Computed values

| formula | symmetry | case | method | remark | result |
|---|---|---|---|---|---|
| rhombohedral NbBiBa2O6 | R3, no. 146 | Ba_i^{×} center, 30-atom host supercell, chemical potentials taken from the elemental phases | HSE06 | doubtful: it includes the strain energy of another functional's geometry | E_f 1.90 eV |
| (10-10) rhombohedral Sc2SbSe surface | R-3m, no. 166 | slab thickness = 10.2 Å | r2SCAN | - | work function 3.71 eV |
| orthorhombic ZrHfLa2O7 | Imma, no. 74 | V_Hf^{×} center, periodic cell with 44 atoms | PBEsol | - | total spin moment per cell 4 Bohr magnetons; maximum site-projected spin moment 0.487 Bohr magnetons |
| tetragonal PtCo2Fe | P4mm, no. 99 | V_Fe^{×} center, 32-atom host supercell, chemical potentials taken from the elemental phases | SevenNet-l3i5 (machine-learned potential) | - | E_f 1.42 eV |